{"formula": "TiTaAlC", "sg": "P-3m1", "xc": "r2SCAN", "mass per unit volume [g/cc]": 7.90, "ΔE vs. competing phases [meV/atom]": 30, "energy of cohesion [eV atom⁻¹]": 6.64, "Fermi-level density of states [per eV per atom]": 0.24}
{"formula": "BaWO4", "sg": "P21/c", "xc": "r2SCAN", "formation energy from the elements [eV atom⁻¹]": -2.84, "measured": "BaWO4 (I41/a): formation enthalpy -402 kcal/mol (298 K)"}